DFT results

optPBE-vdW gives a substitutional Re impurity at the Pd site (RePd) in L12 FePd$_{3}$ (1 out of 24) (remark: doubtful: it includes the strain energy of another functional's geometry) a substitution energy of 1.11 eV.

PBEsol+SOC predicts that the tetragonal CoGePr (100) surface in P4/nmm, #129 (4.1 Å thin film) has a WF of 3.18 eV.

DFT-PBEsol gives tetragonal K$_{2}$O$_{6}$SnTi in P4mm, #99 a density of states N(E) averaged over approximately E$_{F}$ ± 0.4 eV of 0.691 states/eV per atom, a spin polarization P close to the Fermi level of -36.63 % and a largest local magnetic moment (spin contribution) of 0.444 Bohr magnetons.

PET-OMat-S (machine-learned potential) predicts that the monoclinic BaCaNi (010) surface in P2$_{1}$/m, #11 (6.2 Å thin film) has a surface energy of 0.41 J/m².

DFT (r2SCAN) gives a neutral missing vanadium atom (Va$_{V}$) in cubic OsV in Pm$\bar{3}$m, #221 (32-atom simulation cell) an average outward relaxation of the first-neighbor shell around the defect of -0.006 Å and a largest displacement of a host atom of 0.086 Å.

vdW-DF2 predicts that a neutral H interstitial in Y3Al2 in P4/mbm (30-atom cell, Al-rich) (remark: doubtful: it includes the strain energy of another functional's geometry) has an E$_{form}$ of -1.04 eV.

HSE03+SOC predicts that a substitutional Cu impurity at the Ag site (CuAg) in tetragonal AgAl$_{6}$Sr in P4/mmm, #123 (1 out of 4) has a density of states N(E) averaged over approximately E$_{F}$ ± 0.4 eV of 0.243 states/eV per atom.

hybrid DFT (HSE06) gives a (001) film of Pd8Al (about 8 Å thick, with In for the outermost Al) a theoretical E$_{gap}$ of 0.00 eV.

HSE12 gives a substitutional Ba impurity at the Sr site (BaSr) in tetragonal Ga$_{10}$PdSr$_{2}$ in I4/mmm, #139 (1 out of 4) a density of states N(E) averaged over approximately E$_{F}$ ± 0.4 eV of 0.214 states/eV per atom.

MS-B86bl gives neutral Se on the Te site (SeTe) (site 5 of 6) in trigonal BiSb$_{5}$Se$_{3}$Te$_{6}$ in P3m1, #156 (45-atom supercell, referenced to the pure elements) (remark: doubtful: it includes the strain energy of another functional's geometry) an E$_{form}$ of -0.08 eV.

r2SCAN+SOC gives neutral Pt on the Mg site (PtMg) in L12 MgPt$_{3}$ (Pt-rich environment, 32 atoms per supercell) (remark: doubtful) an E$_{form}$ of -0.10 eV.

DFT-PBEsol gives the tetragonal MgNi$_{2}$P$_{2}$ (100) surface in I4/mmm, #139 (5.7 Å thin film) a density of states N(E) averaged over approximately E$_{F}$ ± 0.2 eV of 0.449 states/eV per atom.